DFT results

compound	space group	system	method	result
ZnTl2F4	I4/mmm, #139	-	PET-MAD-S 1.6 (machine-learned potential)	softest optical mode frequency at q = 0 (negative if unstable) 36.43 cm⁻¹
VTa8	I4/mmm	-	vdW-DF2	density of states within about 0.2 eV of the Fermi energy 1.556 states/eV per atom
Sn8PtNi	C222, #21	-	DFT-PBEsol	enthalpy of formation -0.2 eV atom⁻¹
GaNaSb	C2/m, #12	constrained to the NaGaAs lattice	DFT-HSE06	calculated lowest direct band-gap energy E_dir 0.969 eV